| Crystal | System | Theory | Remark | Result |
|---|---|---|---|---|
| CO adsorbate on Mo(321) | - | rev-vdW-DF2 | this method missed its lab check | adsorption energy ΔE_ads (exothermic negative) -2.23 eV; energy of formation from CH4(g), H2O(g) and H2(g) 0.52 eV |
| SiMe3(NEt2) adsorbed on α-cristobalite SiO2(101) with 4.9 single silanols per nm² | coverage 0.61 per nm², intact | HSE06-D3//r2SCAN+rVV10 | the same calculation in r2SCAN+rVV10 missed its lab check | adsorbate binding energy E_b (more negative = stronger binding) -1.03 eV |
| adsorbed MoF6 on a hydroxylated rutile SnO2(110) slab with 4.7 terminal OH and 4.7 bridging OH per square nanometre | coverage 0.78 per nm², intact | ωB97M-V//r2SCAN+rVV10 | not checked against measurements; depends on the slab's thickness | adsorbate binding energy E_b (more negative = stronger binding) -0.59 eV |
| HCl/hexagonal La2O3(0001) (clean) | coverage 0.83 per nm², intact | RPBE-D3//r2SCAN+rVV10 | not checked against measurements; at best metastable, as a reacted form is lower in r2SCAN+rVV10 | adsorbate binding energy E_b (more negative = stronger binding) -0.16 eV |
| CFCOH adsorbate on Rh(211) | - | RPBE//rev-vdW-DF2 | the same calculation in rev-vdW-DF2 missed its lab check | adsorption energy ΔE_ads (exothermic negative) -3.60 eV; E_form using H2O, CH4, HF and H2 gases as references 3.78 eV |
| Hf(NMe2)4 adsorbed on Ge(100)-(2×1), with one Cl on each dimer atom | coverage 0.78 per nm², intact | r2SCAN+rVV10 | not checked against measurements; the gap nearly closes, so it's sensitive to the cell and method; at best metastable, as a reacted form is lower in r2SCAN+rVV10 | adsorbate binding energy E_b (more negative = stronger binding) -0.65 eV |
| trisilylamine adsorbed on bare Si(100), with buckled dimers (p(2×2)) | coverage 0.85 per nm², intact | ωB97M-V//r2SCAN+rVV10 | the same calculation in r2SCAN+rVV10 missed its lab check; at best metastable, as a reacted form is lower in r2SCAN+rVV10 | adsorbate binding energy E_b (more negative = stronger binding) -1.28 eV |
| O2 on the (111) surface of iridium precovered with 5.8 oxygen atoms per nm² | 1.03 nm² cell | RPBE//rev-vdW-DF2 | the same calculation in rev-vdW-DF2 missed its lab check on clean surfaces | adsorption energy ΔE_ads (exothermic negative) -0.55 eV; change in E_ads with respect to the pristine surface (positive = less strongly bound) 0.32 eV |
| Hf(OtBu)4 adsorbed on bare Cu2O(111) | coverage 0.81 per nm², intact | HSE06-D3//r2SCAN+rVV10 | not checked against measurements | adsorbate binding energy E_b (more negative = stronger binding) -3.89 eV |
| (3-aminopropyl)triethoxysilane adsorbed on W(110), with half a layer of O in threefold hollows (2×1) | coverage 0.59 per nm², intact | rev-vdW-DF2 | not checked against measurements | adsorbate binding energy E_b (more negative = stronger binding) -1.99 eV |
| NO adsorbed on RhAl(110) exposing both Al and Rh atoms | - | rev-vdW-DF2 | this method missed its lab check | adsorption energy ΔE_ads (exothermic negative) -1.73 eV; energy of formation from NH3(g), H2O(g) and H2(g) 2.48 eV |
| CH4/r-TiO2(110) (clean) | coverage 0.87 per nm², intact | RPBE-D3//r2SCAN+rVV10 | depends on the slab's thickness | adsorbate binding energy E_b (more negative = stronger binding) -0.30 eV |
| adsorbed WF6 on an unsupported WS2 monolayer | coverage 0.72 per nm², intact | ωB97M-V//r2SCAN+rVV10 | not checked against measurements | adsorbate binding energy E_b (more negative = stronger binding) -0.31 eV |
| C(CH3)CH2CH2CH2CH ring adsorbed on Al/Sc-terminated Al3Sc(111) | - | optB88-vdW//rev-vdW-DF2 | the same calculation in rev-vdW-DF2 missed its lab check | adsorption energy ΔE_ads (exothermic negative) -0.73 eV; formation energy ΔE_f with respect to gaseous CH4 and H2 4.51 eV |
| CoF2 adsorbed on CoSi(100) exposing both Co and Si atoms | - | RPBE//rev-vdW-DF2 | the same calculation in rev-vdW-DF2 missed its lab check; some starts fell apart, so it may be short-lived | adsorption energy ΔE_ads (exothermic negative) -2.14 eV; formation energy E_f with respect to solid cobalt and gaseous HF and H2 -0.25 eV |
| AlMe2Cl adsorbed on hydroxylated wurtzite ZnO(10-10), with 3.0 terminal OH, 3.0 bridging OH and 3.0 H2O per nm² | coverage 0.75 per nm², intact | RPA+rSE@PBEsol//r2SCAN+rVV10 | not checked against measurements; counts from the monomer, though the vapour can be largely dimers; a bond of the surface opens | adsorbate binding energy E_b (more negative = stronger binding) -1.92 eV |
| EtOH adsorbed on a free monolayer of MoS2 | coverage 0.72 per nm², intact | ωB97M-V//r2SCAN+rVV10 | not checked against measurements | adsorbate binding energy E_b (more negative = stronger binding) -0.33 eV |
| HF on am-HfO2 with a surface OH concentration of 6.7×10¹⁴ cm⁻² | coverage 0.84 per nm², intact | RPBE-D3//r2SCAN+rVV10 | not checked against measurements; partly dissociated, with a bond stretched by over 18%; one small patch, and a learned potential made the glass; at best metastable, as a reacted form is lower in r2SCAN+rVV10 | adsorbate binding energy E_b (more negative = stronger binding) -0.76 eV |
| EtSH adsorbed on bare bixbyite Y2O3(111) | coverage 0.52 per nm², intact | r2SCAN+rVV10 | not checked against measurements; at best metastable, as a reacted form is lower in r2SCAN+rVV10 | adsorbate binding energy E_b (more negative = stronger binding) -1.08 eV |
| SiPh(OMe)3 adsorbed on bare Co(0001) | coverage 0.68 per nm², intact | vdW-DF2 | the same calculation in r2SCAN+rVV10 missed its lab check | adsorbate binding energy E_b (more negative = stronger binding) -0.88 eV |
| trifluoroacetylacetone (enol) adsorbed on TiN(111), with a full layer of NH in the places of the next N | coverage 1.08 per nm², intact | rev-vdW-DF2 | not checked against measurements; an idealized termination | adsorbate binding energy E_b (more negative = stronger binding) -0.62 eV |
| NF3 on clean β-Ga2O3(010) | coverage 0.73 per nm², intact | r2SCAN+rVV10 | not checked against measurements; the surface is metastable, as it has a lower form; at best metastable, as a reacted form is lower in r2SCAN+rVV10 | adsorbate binding energy E_b (more negative = stronger binding) -0.53 eV |
| SiCl3I adsorbed on Si/Ti-terminated C54-TiSi2(131) (axes a < b < c) | - | rev-vdW-DF2 | this method missed its lab check; an adsorbate has partly split; some starts fell apart, so it may be short-lived | adsorption energy ΔE_ads (exothermic negative) -2.29 eV; E_form using HCl, SiH4, HI and H2 gases as references -5.29 eV |
| NbI5 adsorbate on NbSi2(10-12), Si-terminated | - | r2SCAN+rVV10//rev-vdW-DF2 | the same calculation in rev-vdW-DF2 missed its lab check; some starts fell apart, so it may be short-lived | adsorption energy ΔE_ads (exothermic negative) -3.62 eV; formation energy E_f with respect to solid niobium and gaseous HI and H2 -7.14 eV |
| H2O/F-covered AlN(0001), 3 F per 4 top Al | coverage 1.00 per nm², intact | HSE06-D3//r2SCAN+rVV10 | not checked against measurements; the slab has an unscreened polarization field; a bond of the surface opens | adsorbate binding energy E_b (more negative = stronger binding) -2.28 eV |
| ethylene glycol adsorbed on bare Cu(111) | coverage 1.14 per nm², intact | rev-vdW-DF2 | the same calculation in r2SCAN+rVV10 missed its lab check | adsorbate binding energy E_b (more negative = stronger binding) -0.61 eV |
| SiCl4 adsorbed at the bare (100) facet of TiC | coverage 0.82 per nm², intact | r2SCAN+rVV10 | this method missed its lab check | adsorbate binding energy E_b (more negative = stronger binding) -1.64 eV |
| Pt(MeCp)Me3 adsorbed on Si0.5Ge0.5(100)-(2×1), with one Cl on each dimer atom | coverage 0.82 per nm², intact | HSE06-D3//r2SCAN+rVV10 | not checked against measurements; one random arrangement of the alloy | adsorbate binding energy E_b (more negative = stronger binding) -0.57 eV |
| CF2 adsorbate on 4H-SiC(0001) with a complete Si–OH termination layer | coverage 1.02 per nm², intact | r2SCAN+rVV10 | not checked against measurements; an idealized termination; at best metastable, as a reacted form is lower in r2SCAN+rVV10 | adsorbate binding energy E_b (more negative = stronger binding) -0.36 eV |
| HN(CH3)2 adsorbed on Si-terminated tetragonal MoSi2(112) precovered with 2.4 N(CH3)2 per nm² | 1.24 nm² cell | RPBE//rev-vdW-DF2 | the same calculation in rev-vdW-DF2 missed its lab check on clean surfaces | adsorption energy ΔE_ads (exothermic negative) -0.30 eV; change in E_ads with respect to the pristine surface (positive = less strongly bound) 0.38 eV |
| C2H2 on β-Si3N4(0001) with surface coverages of 6.0 NH2/nm² and 6.0 NH/nm² | coverage 0.67 per nm², intact | ωB97M-V//r2SCAN+rVV10 | not checked against measurements | adsorbate binding energy E_b (more negative = stronger binding) -0.27 eV |
| CO2 adsorbate on Mo5Si3(110), Si-terminated | - | rev-vdW-DF2 | this method missed its lab check | adsorption energy ΔE_ads (exothermic negative) -0.62 eV; energy of formation from H2O(g), CH4(g) and H2(g) 1.36 eV |